triclinic CoSeO3·H2O (space group P-1)
functional: r²SCAN+U
largest atomic moment: 2.55 μB
magnetisation: 0.00 T
lead of parallel spins over the best other order: -4 meV per magnetic atom

NaCuFe2O4 (space group P21)
functional: r2SCAN
largest atomic moment: 3.50 μB
magnetisation: 0.00 T
lead of parallel spins over the best other order: -405 meV per magnetic atom

monoclinic NaPr2IrO6 (space group P21/c)
functional: r2SCAN
remark: 4f moments left out
largest atomic moment: 0.83 μB
magnetisation: 0.00 T
lead of parallel spins over the best other order: -3 meV per magnetic atom

orthorhombic GdMg2Pd (space group Cmcm)
functional: PBE
largest atomic moment: 6.99 μB
magnetisation: 0.00 T
size of the spin polarisation at Fermi level: 0.0 %
lead of parallel spins over the best other order: -6 meV per magnetic atom